DFT results

DFT-r2SCAN predicts that PuCoSb (F-43m) has a volume of 21.8 Å³ per atom.
DFT-r2SCAN gives Ti6V7 (R-3m) a nearest neighbours (Ti–Ti) of 2.40 Å, a nearest neighbours (V–V) of 2.44 Å and a nearest neighbours (Ti–V) of 2.83 Å.
DFT-r2SCAN gives tetragonal Ba₂AgAu₄Sn₃ (P4̄m2) an energy of formation of -0.60 eV per atom.
DFT-r2SCAN gives orthorhombic Ca₂PtCu (Amm2) a colour CIELAB (L*) of 76, a colour CIELAB (a*) of -2, a colour CIELAB (b*) of 1 and a colour CIELAB (C*) of 2.